Calculated properties

| Crystal | Space group | Case | Functional | Result | observed |
|---|---|---|---|---|---|
| monoclinic ZrTi5Sn2O (zirconium titanium tin oxide) | Cm, No. 8 | - | DFT-r2SCAN | density 6.431 g/cm³; mean distance to the nearest neighbour 2.306 Å; lattice constant a 10.60 Å; lattice constant b 5.895 Å; lattice constant c 4.824 Å; β of the conventional cell 90.13 ° | - |
| monoclinic HfZrVTe6 (hafnium zirconium vanadium telluride) | Cm, No. 8 | spins alternating (110) planes | r2SCAN+D3(BJ) | density 6.872 g/cm³; mean distance to the nearest neighbour 2.816 Å | - |
| Ti2SnS3Se3 | P3m1 | - | r2SCAN+rVV10 | density 4.580 g/cm³; mean distance to the nearest neighbour 2.529 Å; lattice constant a 3.570 Å; lattice constant c 17.98 Å; mean distance from the Ti site to its 6 nearest neighbours 2.533 Å | - |
| triclinic Rb2GeBr3Cl2I | P1, No. 1 | Cm order with 40% unlike pairs | DFT-PBEsol | density 3.959 g/cm³; mean distance to the nearest neighbour 2.715 Å | - |
| tetragonal Sr2Zn3Ge5 (strontium zinc germanide) | P-4m2, No. 115 | - | DFT-r2SCAN | density 5.737 g/cm³; mean distance to the nearest neighbour 2.732 Å; lattice constant a 4.604 Å; lattice constant c 10.03 Å; mean distance from the Ge site to its first shell of neighbours 2.605 Å | - |
| PdCo6 | C2/m | - | DFT-PBEsol | density 9.860 g/cm³; mean distance to the nearest neighbour 2.415 Å; lattice constant a 10.73 Å; lattice constant b 2.525 Å; lattice constant c 6.123 Å; β of the conventional cell 111.0 ° | - |
| spinel Ni3Se4 | - | +0.5% biaxial strain in the (001) plane | DFT-r2SCAN | density 6.652 g/cm³; mean distance to the nearest neighbour 2.326 Å; shortest distance from Se to its first shell of neighbours 2.297 Å; longest distance from Se to its first shell of neighbours 2.408 Å; strain normal to the (001) plane -0.501 % | unstrained Ni3Se4 (trüstedite, Fd-3m): density 6.62 g/cm³ (calculated from X-ray cell) |
| cubic Cs2NbI6 (cesium niobium iodide) | Fm-3m, No. 225 | -1.2% biaxial strain in the (110) plane | DFT-r2SCAN | density 4.772 g/cm³; mean distance to the nearest neighbour 3.087 Å; shortest distance from Cs to its first shell of neighbours 4.072 Å; longest distance from Cs to its first shell of neighbours 4.158 Å; strain normal to the (110) plane 0.895 % | - |